Calculated properties

* TlErMo2O8 (P-3m1): r2SCAN shifted to the HSE06 gap refractive index at 589 nm (across c) 1.93, refractive index at 589 nm (along c) 1.96
* tetragonal Nb1 O6 Ra2 V1 (I4/mmm): r2SCAN+U shifted to the HSE06 gap refractive index at 589 nm (across c) 2.35, refractive index at 589 nm (along c) 2.32
* C10H22Cl2CuN2 (C2): r2SCAN+rVV10 shifted to the HSE06 gap refractive index at 589 nm (at 4° from a) 1.64, refractive index at 589 nm (nearly perpendicular to the ab plane) 1.74, refractive index at 589 nm (along b) 1.75
* Ag2CdSiTe3S (Cm): r2SCAN+rVV10 shifted to the HSE06 gap refractive index at 589 nm (along a) 3.08, refractive index at 589 nm (along b) 3.25, refractive index at 589 nm (perpendicular to the ab plane) 3.33
* rhombohedral Bi1 Cd2 Lu1 O6 (R-3): r2SCAN shifted to the HSE06 gap refractive index at 589 nm (across c) 2.27, refractive index at 589 nm (along c) 2.25
* trigonal Np1 O6 Ti1 Tl1 (P312): r2SCAN shifted to the HSE06 gap with spin–orbit coupling refractive index at 589 nm (across c) 2.56, refractive index at 589 nm (along c) 2.45
* francisite-type BiCu3O2(SeO3)2Br: r2SCAN+rVV10 shifted to the HSE06 gap refractive index at 589 nm (along a) 2.16, refractive index at 589 nm (along b) 2.15, refractive index at 589 nm (along c) 2.06
* PaI2Br2 (Pbam): r2SCAN+rVV10 shifted to the HSE06 gap refractive index at 589 nm (along a) 2.00, refractive index at 589 nm (along b) 2.01, refractive index at 589 nm (along c) 3.81
* tetragonal Au1 Mn1 O6 Pa1 (P42nm): r2SCAN+U shifted to the HSE06 gap refractive index at 589 nm (across c) 2.22, refractive index at 589 nm (along c) 2.73
* monoclinic Mg2 O6 V1 W1 (P21/c): r2SCAN+U shifted to the HSE06 gap refractive index at 589 nm (along b) 2.06, refractive index at 589 nm (at 24° from a) 2.05, refractive index at 589 nm (at 58° from c) 2.40
* orthorhombic Cl8 Li5 V1 (Cmmm): r2SCAN+U shifted to the HSE06 gap refractive index at 589 nm (along a) 1.79, refractive index at 589 nm (along b) 1.74, refractive index at 589 nm (along c) 1.81
* monoclinic Ge1 Rb1 Sc1 Te3 (P21/m): r2SCAN+rVV10 shifted to the HSE06 gap refractive index at 589 nm (at 33° from a) 3.09, refractive index at 589 nm (along b) 3.60, refractive index at 589 nm (at 55° from c) 3.65
* triclinic CaFe2CmO6 (P-1): r2SCAN+U shifted to the HSE06 gap refractive index at 589 nm (at 43° from b) 1.51, refractive index at 589 nm (at 11° from c) 1.46, refractive index at 589 nm (at 41° from a) 2.51
* trigonal O6 Sn1 Sr1 Te1 (P-31c): r2SCAN shifted to the HSE06 gap refractive index at 589 nm (across c) 1.83, refractive index at 589 nm (along c) 1.78
* rhombohedral CsCmPo2 (R-3m): r2SCAN+rVV10 shifted to the HSE06 gap refractive index at 589 nm (across c) 3.42, refractive index at 589 nm (along c) 2.91
* rhombohedral Cs1 Pt2 S3 (R-3m): r2SCAN+rVV10 shifted to the HSE06 gap refractive index at 589 nm (across c) 3.34, refractive index at 589 nm (along c) 2.55
* monoclinic I4 O1 Te9 Ti4 (C2/c): r2SCAN+rVV10 shifted to the HSE06 gap refractive index at 589 nm (nearly perpendicular to the ab plane) 3.25, refractive index at 589 nm (along b) 3.46, refractive index at 589 nm (at 6° from a) 3.66
* LiGdPo2 (R-3m): r2SCAN+rVV10 shifted to the HSE06 gap refractive index at 589 nm (across c) 3.94, refractive index at 589 nm (along c) 3.49
* norrishite (KLiMn2Si4O12): r2SCAN+U shifted to the HSE06 gap refractive index at 589 nm (at 32° from a) 1.62, refractive index at 589 nm (at 24° from c) 1.73, refractive index at 589 nm (along b) 1.77 [observed: refractive index 1.785 (norrishite 1M, single crystal, at 589 nm, greatest principal value)]
* monoclinic F7 Sr2 V1 (P21/c): r2SCAN+U shifted to the HSE06 gap refractive index at 589 nm (at 38° from c) 1.54, refractive index at 589 nm (along b) 1.54, refractive index at 589 nm (at 38° from a) 1.55
* orthorhombic C3H10Cd2N2Se2 (Cmc21): r2SCAN+rVV10 shifted to the HSE06 gap refractive index at 589 nm (along a) 2.00, refractive index at 589 nm (along b) 2.03, refractive index at 589 nm (along c) 2.06
* FrK(ClO4)2 (R-3m): r2SCAN shifted to the HSE06 gap refractive index at 589 nm (across c) 1.56, refractive index at 589 nm (along c) 1.57
* monoclinic F1 Lu1 O10 Rb2 Si4 (P21/m): r2SCAN shifted to the HSE06 gap refractive index at 589 nm (along b) 1.55, refractive index at 589 nm (at 50° from a) 1.56, refractive index at 589 nm (at 28° from c) 1.57
* monoclinic Cl6 Cu1 Na1 Zn2 (C2/c): r2SCAN+rVV10 shifted to the HSE06 gap refractive index at 589 nm (along b) 1.76, refractive index at 589 nm (at 33° from a) 1.76, refractive index at 589 nm (at 53° from c) 1.78
* trigonal Mo1 Se2 Te4 W2 (P3m1): r2SCAN+rVV10 shifted to the HSE06 gap refractive index at 589 nm (across c) 4.81, refractive index at 589 nm (along c) 3.60
* triclinic Co1 Nb3 O24 P6 (P1): r2SCAN+U shifted to the HSE06 gap refractive index at 589 nm (at 55° from c) 1.83, refractive index at 589 nm (at 40° from b) 1.84, refractive index at 589 nm (at 26° from a) 1.88
* monoclinic Cl4 Cs2 I2 Pu1 (C2/m): r2SCAN+rVV10 shifted to the HSE06 gap refractive index at 589 nm (along b) 1.95, refractive index at 589 nm (at 10° from c) 1.96, refractive index at 589 nm (nearly perpendicular to the bc plane) 2.19
* PbIn2Cl4 (Pbam): r2SCAN+rVV10 shifted to the HSE06 gap refractive index at 589 nm (along a) 2.27, refractive index at 589 nm (along b) 2.22, refractive index at 589 nm (along c) 2.30
* monoclinic Cs2 Ga1 O3 Rb1 (C2/m): r2SCAN shifted to the HSE06 gap refractive index at 589 nm (at 32° from a) 1.77, refractive index at 589 nm (along b) 1.81, refractive index at 589 nm (at 48° from c) 1.83
* orthorhombic Ag1 F5 Ti1 (Immm): r2SCAN shifted to the HSE06 gap refractive index at 589 nm (along a) 1.58, refractive index at 589 nm (along b) 1.78, refractive index at 589 nm (along c) 1.71
* rhombohedral Al1 Bi2 Cr1 O6 (R3): r2SCAN+U shifted to the HSE06 gap refractive index at 589 nm (across c) 2.45, refractive index at 589 nm (along c) 2.40
* KLi3Th2Se6 (C2/m): r2SCAN+rVV10 shifted to the HSE06 gap refractive index at 589 nm (along c) 2.45, refractive index at 589 nm (along b) 2.61, refractive index at 589 nm (perpendicular to the bc plane) 2.61